Task: estimate the r²SCAN result for a lattice N atom given an initial recoil energy in BN (F-43m) (bonded to 4 B, 184-atom cell at 0 K, kicked along [-0.08 -1 -0.75], 33° from pointing at a bonded neighbour, on a line that passes 0.4 Å from the N atom 2.5 Å ahead, one trajectory after a recoil of 32.6 eV) (remark: not checked against measurements).
Answer: trajectory maximum of E_pot − E_pot(perfect crystal) 26.45 eV

Q: What does HSE06 on r²SCAN geometries give for a lattice Ga atom given an initial recoil energy in GaN (P63mc) (wurtzite structure, bonded to 4 N, 192-atom cell at 0 K, kicked along [0.91 -0.22 -0.69 -1], 48° from pointing at a bonded neighbour, on a line that passes 0.9 Å from the N atom 4.5 Å ahead, one trajectory after a recoil of 29.7 eV) (remark: not checked against measurements)?
A: The trajectory maximum of E_pot − E_pot(perfect crystal) is 23.36 eV.

Task: estimate the PBEsol on r²SCAN geometries result for a recoiling O atom in InGaZnO4 (layered, Ga/Zn-ordered structure, axes b < a < c, bonded to 1 Ga and 3 In, 182-atom cell at 0 K, kicked about 3° off [010], 43° from pointing at a bonded neighbour, on a line that passes 0.2 Å from the O atom 3.3 Å ahead, one trajectory after a recoil of 15.7 eV) (remark: not checked against measurements; may be off, as a trajectory didn't conserve energy well; may depend on the k-points and the cell's size).
Answer: trajectory maximum of E_pot − E_pot(perfect crystal) 10.57 eV

Q: What does PBEsol on r²SCAN geometries give for a lattice In atom given an initial recoil energy in InP (F-43m) (bonded to 4 P, 144-atom cell at 0 K, kicked along [0.27 -0.77 1], 48° from pointing at a bonded neighbour, on a line that passes 1.0 Å from the In atom 4.0 Å ahead, one trajectory after a recoil of 15.7 eV) (remark: not checked against measurements)?
A: The trajectory maximum of E_pot − E_pot(perfect crystal) is 10.76 eV.

Task: estimate the r²SCAN molecular dynamics result for a lattice As atom given an initial recoil energy in AlAs (F-43m) (bonded to 4 Al, 144-atom cell at 0 K, kicked along [-0.08 -1 -0.75], 33° from pointing at a bonded neighbour, on a line that passes 0.6 Å from the As atom 4.0 Å ahead, one trajectory after a recoil of 46.9 eV).
Answer: E_pot(t = 675.47 fs) − E_pot(perfect crystal) 24.54 eV, E_pot(t = 1011.42 fs) − E_pot(perfect crystal) 19.89 eV and E_pot(t = 1517.87 fs) − E_pot(perfect crystal) 16.62 eV

Q: What does r²SCAN give for a lattice Ga atom given an initial recoil energy in GaSb (F-43m) (bonded to 4 Sb, 144-atom cell at 0 K, kicked about 3° off [110], 38° from pointing at a bonded neighbour, on a line that passes 0.2 Å from the Ga atom 4.3 Å ahead, one trajectory after a recoil of 8.29 eV) (remark: not checked against measurements)?
A: The trajectory maximum of E_pot − E_pot(perfect crystal) is 7.29 eV.

Q: What does HSE06 on r²SCAN geometries give for a lattice O atom given an initial recoil energy in N2OSi2 (sinoite structure, axes c < b < a, bonded to 2 Si, 200-atom cell at 0 K, kicked about 3° off [010], 74° from pointing at a bonded neighbour, on a line that passes 1.6 Å from the Si atom 0.4 Å ahead, one trajectory after a recoil of 18.8 eV) (remark: not checked against measurements)?
A: The trajectory maximum of E_pot − E_pot(perfect crystal) is 15.01 eV.